Simulation summary

Q: What does PW6B95-D3(BJ)//ωB97X-D3(BJ) give for the gas-phase oxidative addition Ir(acac) + CH3OH → IrH(CH3O)(acac) (acac: acetylacetonate) (remark: the same calculation in ωB97M-V missed its lab check on transition metals' reaction enthalpies)?
A: The ΔH<sub>rxn</sub> at 298 K is -179.7 kJ/mol.